With r2SCAN on r2SCAN+rVV10 geometries, we obtain for reacted SiH3(NiPr2) (split into C6H16FNSi (with F from the slab, with no bond to the surface) and H (on Si)) on F–Si(100)(2×1) with one Si–F bond per dimer atom (adsorption density 0.85 nm⁻²) (remark: other products may be lower) a vacuum level with the adsorbate relative to that of the adsorbate-free surface of -0.92 eV.
With r2SCAN on r2SCAN+rVV10 geometries, we obtain for reacted WF6 (split into F5W (on O and Zn) and F (on Zn)) on fluorinated ZnO(10-10) surface of wurtzite, 11.9 F per nm² (adsorption density 0.75 nm⁻²) (remark: the surface is metastable, as it has a lower form; other products may be lower) a vacuum level with the adsorbate relative to that of the adsorbate-free surface of -0.12 eV.